Computed values

## BaCa2O3 (space group P-3m1)
DFT-r2SCAN results
density ρ: 4.58 g/cm^3
energy relative to competing phases: 89 meV per atom
cohesive energy: 5.43 eV atom⁻¹

## Fe7(AsO4)6 (space group P-1)
r2SCAN+U results
density ρ: 4.48 g/cm^3
energy relative to competing phases: -8 meV per atom

## cubic Th4PS3 (space group Pm-3m, no. 221)
DFT-r2SCAN results
density ρ: 9.17 g/cm^3
energy relative to competing phases: 5 meV per atom
cohesive energy: 6.48 eV atom⁻¹
DOS at the Fermi level: 0.54 per eV per atom

## monoclinic Zr2S3 (space group P21/m, no. 11), no spin
DFT-r2SCAN results
density ρ: 4.49 g/cm^3
cohesive energy: 5.92 eV atom⁻¹
DOS at the Fermi level: 0.309 per eV per atom
experiment: Zr2S3 (phase not stated): density = 4.29 g/cm³

## Y2BiO2 (space group I4/mmm)
DFT-r2SCAN results
density ρ: 6.89 g/cm^3
energy relative to competing phases: -62 meV per atom
cohesive energy: 6.18 eV atom⁻¹
DOS at the Fermi level: 0.12 per eV per atom

## pyrite-type OsS2
DFT-r2SCAN results
density ρ: 9.42 g/cm^3
energy relative to competing phases: -496 meV per atom
cohesive energy: 5.17 eV atom⁻¹
experiment: density = 9.47 g/cm³ (cubic), cohesive energy = 5.19 eV per atom

## monoclinic Ag2HgSnTe2S2 (space group C2, no. 5)
r2SCAN+rVV10 results
density ρ: 6.29 g/cm^3
energy relative to competing phases: 59 meV per atom
cohesive energy: 2.92 eV atom⁻¹

## Mn2Fe5Al (space group I4/mmm)
DFT-r2SCAN results
density ρ: 6.94 g/cm^3
energy relative to competing phases: 59 meV per atom
cohesive energy: 4.22 eV atom⁻¹
DOS at the Fermi level: 0.40 per eV per atom

## tetragonal TlSr2YCu2O7 (space group P4/mmm, no. 123)
DFT-r2SCAN results
density ρ: 6.82 g/cm^3
energy relative to competing phases: -4 meV per atom
cohesive energy: 4.99 eV atom⁻¹

## cubic RuAl12 (space group Im-3, no. 204)
DFT-r2SCAN results
density ρ: 3.39 g/cm^3
energy relative to competing phases: 5 meV per atom
cohesive energy: 3.98 eV atom⁻¹
DOS at the Fermi level: 0.26 per eV per atom

## hexagonal Ti6Si2B (space group P-62m, no. 189)
DFT-r2SCAN results
density ρ: 4.48 g/cm^3
energy relative to competing phases: -20 meV per atom
cohesive energy: 5.54 eV atom⁻¹
DOS at the Fermi level: 0.52 per eV per atom

## SrPdSn3 (space group I4mm)
DFT-r2SCAN results
density ρ: 6.94 g/cm^3
energy relative to competing phases: -15 meV per atom
cohesive energy: 3.73 eV atom⁻¹
DOS at the Fermi level: 0.36 per eV per atom